We ran LDA on a parallel bilayer of GaSe-type InTe in AbbA BccB stacking (stacking sequence read from the bottom up, capital letters denote anions) (remark: not checked against measurements) and found that its d_int (distance between the layers' facing atomic planes) is 3.065 Å, its electrostatic potential difference (vacuum above minus vacuum below) is -56.1 mV, its rigid-layer shear mode frequency is 14.2 cm⁻¹, its layer-breathing mode (LBM) frequency for rigid layers is 22.6 cm⁻¹ and its V_top − V_bottom (mean electrostatic potential at each layer's atoms) is -58.8 mV.